First-principles data

Compound & Case & Method & Remark & Result \\
\hline
an O vacancy with added F near the interface of amorphous SiO2 on amorphous InGaZnO4 (model 2) & 5.7 Å into the amorphous SiO2 from interface 2 & HSE & one site in one model & net spin moment, q = -1 0.00 μB; shortest bond length of the F atom, to Si, charge state -1 1.573 Å; IAO charge of the F atom, charge state -1 -0.54 e \\
a Si dangling bond (backed by three O) with Sb in place of the Si near the interface of SiO2 on the polar faces of 4H-SiC & 4.6 Å into the amorphous SiO2 from interface 1, the Si face, (0001), of 4H-SiC against SiO2 & HSE & one site in one model & net spin moment, q = 0 0.00 μB; shortest bond length of the Sb atom, to O, charge state 0 1.936 Å; IAO charge of the Sb atom, charge state 0 1.55 e \\